Fe2P-type Pt2Ge [P-62m, #189] by r2SCAN → atomic volume 15.5 Å³/atom
Cs2KGaF6 [Fm-3m] by PBE → atomic volume 19.2 Å³/atom